DFT results

Q: What does r2SCAN+D4 give for neutral Cuᵢ in CuZnP₂O₇ (C2) (33-atom cell)?
A: The total magnetic moment per cell is 2 Bohr magnetons and the largest atomic spin magnetic moment is 0.549 Bohr magnetons.

Task: estimate the r2SCAN+D3(BJ)-ATM result for a neutral vanadium-on-Sb antisite in SbVO₄ (I4₁md) (24-atom cell).
Answer: total magnetic moment per cell 8 Bohr magnetons and largest atomic spin magnetic moment 1.554 Bohr magnetons

Task: estimate the r2SCAN result for Au_Mg in Mg₂CdS₂Se (Cmc2₁) (1 in 12).
Answer: total magnetic moment per cell 1 Bohr magnetons and largest atomic spin magnetic moment 0.252 Bohr magnetons

Q: What does r2SCAN+rVV10 give for Pb substituting for Na in NaLaNiWO6 (P21/m) (1 in 4)?
A: The total magnetic moment per cell is 7 Bohr magnetons and the largest atomic spin magnetic moment is 1.623 Bohr magnetons.

Q: What does r2SCAN+D3(BJ) give for Co_In (next to 1 Ga and 3 S) in InGaSSe (R3m) (12.5% Co)?
A: The total magnetic moment per cell is 2 Bohr magnetons and the largest atomic spin magnetic moment is 2.057 Bohr magnetons.

Q: What does PBEsol give for Sb substituting for Zn (4-fold site) in Zn3Ga2Si3N8 (Cmm2) (1 in 6) (remark: doubtful)?
A: The total magnetic moment per cell is 0.109 Bohr magnetons and the largest atomic spin magnetic moment is 0.011 Bohr magnetons.

Task: estimate the LDA result for In substituting for Mn in Tl2MnSnCl6 (R-3) (1 in 4) (remark: not the ground state; doubtful: the moment doesn't fit the electron count, so bands are partly filled on this k-mesh).
Answer: total magnetic moment per cell 15 Bohr magnetons and largest atomic spin magnetic moment 4.402 Bohr magnetons

Task: estimate the r2SCAN+rVV10 result for In_Pb in SbPbF₇ (P-1) (1 in 4).
Answer: total magnetic moment per cell 1 Bohr magnetons and largest atomic spin magnetic moment 0.226 Bohr magnetons

Q: What does PBEsol give for Rh_Bi in alpha-BiFeO₃ (1 in 8)?
A: The total magnetic moment per cell is 0.000 Bohr magnetons and the largest atomic spin magnetic moment is 3.514 Bohr magnetons.

Task: estimate the PBEsol result for Cd_Nb in rhombohedral KNbO₃ (1 in 7) (remark: doubtful: the cell isn't fully relaxed).
Answer: total magnetic moment per cell 1.014 Bohr magnetons and largest atomic spin magnetic moment 0.112 Bohr magnetons

Task: estimate the r2SCAN+rVV10 result for neutral v_N (site 1 of 2) in BN (P-6m2) (48-atom cell).
Answer: total magnetic moment per cell 1 Bohr magnetons and largest atomic spin magnetic moment 0.049 Bohr magnetons

Task: estimate the v2-sregTM result for Cd_Pd (site 2 of 5) in MnPd₁₄Ga (P4/mmm) (1 in 28) (remark: doubtful).
Answer: total magnetic moment per cell 11.78 Bohr magnetons

Q: What does PBEsol give for a neutral Sb vacancy (site 2 of 2) in In2Al5As5Sb2 (Cm) (42-atom cell) (remark: doubtful: the moment doesn't fit the electron count, so bands are partly filled on this k-mesh)?
A: The total magnetic moment per cell is 0.778 Bohr magnetons and the largest atomic spin magnetic moment is 0.075 Bohr magnetons.

Q: What does TM give for Sb_Sn in TlHSnF₆ (P1) (1 in 4)?
A: The total magnetic moment per cell is 1 Bohr magnetons and the largest atomic spin magnetic moment is 0.307 Bohr magnetons.

Q: What does optPBE-vdW give for Ta_Ti in TiAl₂Cl₈ (C2/c) (1 in 4)?
A: The total magnetic moment per cell is 8.996 Bohr magnetons and the largest atomic spin magnetic moment is 1.917 Bohr magnetons.

Q: What does LDA+U give for neutral v_Bi (site 2 of 2) in FeCuBi₂O₆ (R3) (40-atom cell) (remark: not the ground state; doubtful: the moment doesn't fit the electron count, so bands are partly filled on this k-mesh)?
A: The total magnetic moment per cell is 11.19 Bohr magnetons and the largest atomic spin magnetic moment is 3.268 Bohr magnetons.

Q: What does PBEsol give for Ce_Al in Rh2O3(II)-type Al₂O₃ (1 in 16)?
A: The total magnetic moment per cell is 1 Bohr magnetons and the largest atomic spin magnetic moment is 0.856 Bohr magnetons.

Task: estimate the r2SCAN result for P_O in MoO₂ (Fm-3m) (1 in 32).
Answer: total magnetic moment per cell 31 Bohr magnetons

Q: What does LDA give for Ta substituting for V in MgVO3 (Cmcm) (1 in 6)?
A: The total magnetic moment per cell is 3.999 Bohr magnetons and the largest atomic spin magnetic moment is 0.948 Bohr magnetons.

Task: estimate the HSE06 result for Bi substituting for Se (site 2 of 2) in Cd5Zn5S8Se2 (Cm) (1 in 4) (remark: doubtful).
Answer: total magnetic moment per cell 0.000 Bohr magnetons and largest atomic spin magnetic moment 0.000 Bohr magnetons

Q: What does GAM give for neutral v_I (next to 1 Ge and 2 Sr) in a sheet of SrGe₂I₆ (27-atom cell)?
A: The total magnetic moment per cell is 1 Bohr magnetons and the largest atomic spin magnetic moment is 0.232 Bohr magnetons.

Q: What does HSE06+D3(BJ) give for Sn_Se in 1T-VSe₂ (1 in 18) (remark: doubtful)?
A: The total magnetic moment per cell is 4.851 Bohr magnetons and the largest atomic spin magnetic moment is 1.696 Bohr magnetons.

Q: What does PBEsol+SOC give for Se_Al in B1 AlN (1 in 27) (remark: doubtful)?
A: The total magnetic moment per cell is 0.065 Bohr magnetons and the largest atomic spin magnetic moment is 0.026 Bohr magnetons.

Q: What does mTASK give for Cl_O (6-fold site) in Ca₄O₃F₂ (C2/m) (1 in 9)?
A: The total magnetic moment per cell is 1 Bohr magnetons and the largest atomic spin magnetic moment is 0.066 Bohr magnetons.